compound, case, theory, remark, result
amorphous 4:2:3 indium-gallium-zinc oxide, "O atom (bonded to 2 Ga and 2 Zn; 3.75 Å from the defect) at interstitial H (charge -1; as a hydroxyl; nearest metals In at 2.6 Å, In at 2.7 Å, In at 2.8 Å, In at 2.8 Å and Zn at 3.1 Å)", r2SCAN, "such values missed their lab check; a learned potential made the glass; it may ionize in a larger cell; metals trap two of the electrons, and in HSE06 such forms are almost never as stable as charge +1; includes a lasting rearrangement of the glass", oxygen-17 quadrupolar coupling C_Q -2.43 MHz; quadrupolar asymmetry parameter ηQ 0.45
a-InGaZnO4 model prepared by cooling at 270 K/ps, "O atom (bonded to 2 In and 1 Ga; 3.50 Å from the defect) at interstitial H (charge -1; as a hydroxyl; nearest metals Zn at 2.5 Å, In at 2.7 Å, Ga at 2.9 Å, In at 3.0 Å and In at 3.0 Å)", HSE06 on r²SCAN geometries, "such values missed their lab check; a learned potential made the glass; it may ionize in a larger cell; metals trap two of the electrons, and in HSE06 such forms are almost never as stable as charge +1", oxygen-17 quadrupolar coupling C_Q 2.73 MHz
amorphous 2:2:1 indium-gallium-zinc oxide, "O atom (bonded to 1 In and 3 Ga; to 3 Ga without the defect; 3.69 Å from the defect) at interstitial H (charge -1; as H on metal; nearest metals Ga at 1.6 Å, In at 1.9 Å, Ga at 2.7 Å, Zn at 3.1 Å and Ga at 3.2 Å)", LAK on r²SCAN geometries, such values missed their lab check; a learned potential made the glass; usually not the lowest form at this charge, oxygen-17 quadrupolar coupling C_Q 2.13 MHz
amorphous In-Ga-Zn oxide (In:Ga:Zn = 5:1:6), "O atom (bonded to 2 In and 1 Zn; to 3 In and 1 Zn without the defect; 3.11 Å from the defect) at interstitial H (charge +1; as a hydroxyl; nearest metals Zn at 2.5 Å, Zn at 2.6 Å, In at 2.7 Å, In at 3.0 Å and Zn at 3.3 Å)", r2SCAN, such values missed their lab check; a learned potential made the glass, oxygen-17 quadrupolar coupling C_Q 4.46 MHz; quadrupolar asymmetry parameter ηQ 0.18
amorphous 3:2:1 indium-gallium-zinc oxide, "O atom (bonded to 1 In, 2 Ga and 1 Zn; 2.74 Å from the defect) at an O vacancy holding two H (charge 0; as two H on metals; the missing O was bonded to 2 In, 1 Ga and 1 Zn; nearest metals Zn at 1.9 Å, Ga at 2.1 Å, In at 2.5 Å, In at 3.1 Å and In at 3.6 Å)", HSE06 on r²SCAN geometries, such values missed their lab check; a learned potential made the glass, oxygen-17 quadrupolar coupling C_Q 1.60 MHz
amorphous indium-gallium oxide (3:1 In:Ga), "O atom (bonded to 4 In at 2.18 to 2.33 Å), defect-free, quenched sample 1", LAK on r²SCAN geometries, such values missed their lab check; a learned potential made the glass, oxygen-17 quadrupolar coupling C_Q 1.44 MHz
amorphous 1:2:1 indium-gallium-zinc oxide, "O atom (bonded to 1 In and 2 Ga; to 1 In, 1 Ga and 1 Zn without the defect; 1.62 Å from the defect) at an O vacancy (charge +2; the missing O was bonded to 1 In and 2 Ga; nearest metals In at 1.8 Å, Ga at 2.1 Å, Ga at 2.9 Å, Zn at 3.2 Å and Ga at 3.3 Å)", r2SCAN, such values missed their lab check; a learned potential made the glass, oxygen-17 quadrupolar coupling C_Q 6.55 MHz; quadrupolar asymmetry parameter ηQ 0.40
amorphous indium-zinc oxide (1:2 In:Zn), "O atom (bonded to 2 In and 2 Zn; 3.39 Å from the defect) at an O vacancy holding one H (charge +1; as H on metal; the missing O was bonded to 2 In and 2 Zn; nearest metals Zn at 2.0 Å, Zn at 2.1 Å, In at 2.1 Å, In at 2.4 Å and Zn at 3.4 Å)", LAK on r²SCAN geometries, such values missed their lab check; a learned potential made the glass, oxygen-17 quadrupolar coupling C_Q -3.43 MHz
amorphous 3:1:2 indium-gallium-zinc oxide, "O atom (bonded to 1 In, 1 Ga and 2 Zn at 1.87 to 2.38 Å), defect-free, quenched sample 7", r²SCAN with semicore states, such values missed their lab check; a learned potential made the glass, oxygen-17 quadrupolar coupling C_Q 2.09 MHz
amorphous 2:1:1 indium-gallium-zinc oxide, "O atom (bonded to 3 In and 1 Zn; 3.84 Å from the defect) at interstitial H (charge -1; as a hydroxyl; nearest metals Zn at 2.5 Å, Zn at 2.6 Å, In at 2.6 Å, In at 2.8 Å and Ga at 2.8 Å)", r2SCAN, "such values missed their lab check; a learned potential made the glass; metals trap two of the electrons, and in HSE06 such forms are almost never as stable as charge +1; includes a lasting rearrangement of the glass", oxygen-17 quadrupolar coupling C_Q -1.39 MHz; quadrupolar asymmetry parameter ηQ 0.31
amorphous Ga-Zn oxide (Ga:Zn = 1:1), "O atom (bonded to 2 Ga and 2 Zn; 3.87 Å from the defect) at an O vacancy holding two H (charge +2; as one H on metal and a hydroxyl; the missing O was bonded to 2 Ga and 2 Zn; nearest metals Ga at 1.8 Å, Zn at 2.6 Å, Zn at 2.9 Å, Ga at 3.0 Å and Zn at 3.1 Å)", LAK on r²SCAN geometries, such values missed their lab check; a learned potential made the glass, oxygen-17 quadrupolar coupling C_Q -2.04 MHz
amorphous 1:3:2 indium-gallium-zinc oxide, "O atom (bonded to 2 Ga and 1 Zn; 3.72 Å from the defect) at interstitial H (charge -1; as a hydroxyl; nearest metals Zn at 2.4 Å, In at 2.7 Å, Ga at 2.7 Å, Zn at 2.7 Å and In at 2.8 Å)", LAK on r²SCAN geometries, "such values missed their lab check; a learned potential made the glass; metals trap two of the electrons, and in HSE06 such forms are almost never as stable as charge +1; includes a lasting rearrangement of the glass", oxygen-17 quadrupolar coupling C_Q -2.92 MHz